Simulation summary

At the DFT (r2SCAN) level, AgCuAlGaSe₄ (space group Pm) shows a mean distance from Al to its 4 nearest neighbours of 2.423 Å and a mean distance from Ga to its 4 nearest neighbours of 2.446 Å.
According to DFT (LDA), the Ca₂Ir₂Ni(100) surface (space group Immm) (t_film = 4.3 Å) has a calculated band gap of 0.0 eV.
According to rev-vdW-DF2, neutral interstitial H in LaGaSe₂ (space group Pmn2₁) (supercell size: 32 atoms, reference: pure elements) (remark: doubtful: it includes the strain energy of another functional's geometry) has a formation energy of 1.1 eV.
According to DFT (r2SCAN), the Sr₅Au₄Ge(110) surface (space group P4/mmm) (t_film = 10.6 Å) has a work function of 2.7 eV.
At the r²SCAN+SOC level, the AgIn₄(001) surface (space group I4/m) (t_film = 4.9 Å) (remark: doubtful) shows a work function of 4.2 eV.
At the PBEsol+SOC level, the (110) surface of VO₂ (vanadium dioxide) (space group Cmcm) (t_film = 4.7 Å) shows a work function of 5.8 eV. Experimentally, VO2 (P21/c) has a work function of 4.81 eV.
According to PET-OMat-S (machine-learned potential), neutral interstitial Sb in In₆AlSb₇ (space group R3) (supercell size: 42 atoms, reference: pure elements) has a formation energy of 2.2 eV.
According to HLE17, Ca at the Y position (next to 4 Au and 4 Ga) in Y₃Au₂Ga (space group P4/mmm) (site fraction 1/12) has a density of states within about 0.4 eV of the Fermi level of 0.782 states/eV per atom.
According to DFT-PBEsol, the (11-20) surface of LaRu (space group P63/mmc) (4.9 Å film) has a work function of 2.3 eV.
According to hybrid DFT (HSE06), HgSiO₃ (space group R3̄c) has a calculated band gap of 2.8 eV.
According to hybrid DFT (HSE06), MgIn₂Se₂Te₂ (space group C2) has a bulk modulus of 26 GPa.
At the MACE-MPA-0 (machine-learned potential) level, Sc₃RuCoAl₄ (space group P6̄) shows a volume of 17 Å³ per atom.
At the optPBE-vdW level, S at the O position in alpha-lead dioxide (space group Pbcn) (site fraction 1/16) (remark: doubtful: it includes the strain energy of another functional's geometry) shows a substitution energy of 2.3 eV.
According to r²SCAN+SOC, Sb at the Sn position (site 2 of 5) in Sn₅Ge₈Si (space group Cm) (site fraction 1/15) (remark: doubtful: it includes the strain energy of another functional's geometry) has a substitution energy of 0.6 eV.
According to hybrid DFT (HSE06), the SrPd₄Bi₂(001) surface (space group P4₂/mnm) (t_film = 10.9 Å) has a work function of 3.9 eV.
According to WC, Zr6MnIn2 (space group P-62m) has a calculated band gap of 0.0 eV.
At the DFT-PBEsol level, the Al₅NP₃As(010) surface (space group Imm2) (t_film = 7.5 Å) shows an electron affinity of 4.2 eV.
At the HLE16 level, a neutral Sb-on-Al antisite defect (next to 2 P and 2 Sb) in Al₅PSb₄ (space group Imm2) (periodic cell with 70 atoms) shows a calculated widest gap near the Fermi level of 1.542 eV and a calculated gap between filled and empty levels of 1.542 eV.
At the r²SCAN+D3(BJ) level, a sheet of WSSe (space group Pnma) (3 layers) shows a hole mass (harmonic mean over directions) of 0.858 m_e.
According to DFT (r2SCAN), the Fe₈Ni(100) surface (space group I4/mmm) (t_film = 8.4 Å) has a net magnetic moment of 2.7 μB per atom.
According to HSEsol, SiSn (space group Pnnm) has a calculated smallest direct gap of 1.174 eV.
At the DFT-PBEsol level, Hf₂RuPdBi₂ (space group I4̄2d) shows a lowest optical phonon at the zone centre (negative if imaginary) of 78.10 cm⁻¹.
According to HISS, the Ir₄CuGa₃(100) surface (space group I4/mmm) (t_film = 6.4 Å) has a density of states within about 0.2 eV of the Fermi level of 0.310 states/eV per atom.
At the DFT-PBEsol level, Hf6PtP2 (space group P-62m) shows an elastic constant C33 of 224.3 GPa, an elastic constant C44 of 104.0 GPa, a Poisson's ratio (Hill average) of 0.282, a longitudinal speed of sound in a polycrystal of 4.471 km/s, a transverse speed of sound in a polycrystal of 2.461 km/s and an elastic Debye temperature of 309.8 K.
At the hybrid DFT (HSE06) level, Li at the Zn position in YHfZn₂ (space group P4/mmm) (site fraction 1/16) shows a density of states within about 0.4 eV of the Fermi level of 0.517 states/eV per atom.
At the PBEsol+D3(BJ) level, the (110) surface of MgSnBi2 (space group I-42d) (11.9 Å film) shows an electron affinity of 4.2 eV.
At the vdW-DF3-opt1 level, the CdHg₂SeTe₂(100) surface (space group Imm2) (t_film = 11.3 Å) shows an ionization potential of 5.2 eV.
According to hybrid DFT (HSE06), MnP-type NiSi (space group Pnma) (remark: doubtful: it includes the strain energy of another functional's geometry) has a formation energy of -0.5 eV per atom. Experiment gives NiSi (Pnma) a formation enthalpy of -85.772 kJ/mol.
At the DFT-PBEsol level, the CoNi₂Ga₃(110) surface (space group P4/mmm) (t_film = 8.0 Å) shows a calculated band gap of 0.0 eV.
At the DFT (LDA) level, Lu at the Sr position (site 2 of 2) in Sr₂GeS₄ (space group P2₁/m) (site fraction 1/8) (remark: doubtful: it includes the strain energy of another functional's geometry) shows a substitution energy of 1.6 eV.
According to GAM, the BaCdBiF(100) surface (space group P4/nmm) (t_film = 4.6 Å) (remark: doubtful: it includes the strain energy of another functional's geometry) has a surface energy of 0.3 J/m².
According to hybrid DFT (HSE06), the (001) surface of AuAg6Zn2 (space group C2/m) (9.5 Å film) has a work function of 4.2 eV.